Simulation summary

(001)-oriented K2Ag2GeSe4 surface (space group Fddd, no. 70), 10.7 Å thick
functional: DFT-HSE06
surface energy γ: 0.16 J/m2

Sr2FeTaO6 (space group P21/c), (010) surface, 8.4 Å film
functional: MACE-MPA-0 (machine-learned potential)
remark: not the ground state
surface energy γ: 1.11 J/m2

(010)-oriented ZrTi4Mn surface (space group C2/m, no. 12), 8.9 Å thick
functional: optPBE-vdW
remark: doubtful: it includes the strain energy of another functional's geometry
surface energy γ: 1.87 J/m2

(010)-oriented La2PtSn2 surface (space group C2/m, no. 12), 9.3 Å thick
functional: DFT-HSE06
remark: doubtful: it includes the strain energy of another functional's geometry
surface energy γ: 1.21 J/m2

BiTaO4 (space group Cm), (010) surface, 5.9 Å film
functional: DFT-HSE06
surface energy γ: 0.46 J/m2

(11-20)-oriented V4GaGeC2 surface (space group P-6m2, no. 187), 7.3 Å thick
functional: PET-MAD-S 1.6 (machine-learned potential)
surface energy γ: 2.62 J/m2

(100)-oriented Ga4AlN3P2 surface (space group C2, no. 5), 11.5 Å thick
functional: DFT-PBEsol
surface energy γ: 2.00 J/m2

(11-20)-oriented BaScIrO6 surface (space group P312, no. 149), 5.3 Å thick
functional: DFT-PBEsol
surface energy γ: 0.67 J/m2